Calculated properties

Task: estimate the DFT-PBEsol result for MgHgTe2 in Pmn21 (+1.5% uniaxial strain along [010]).
Answer: cell volume per atom 34.1 Å³/atom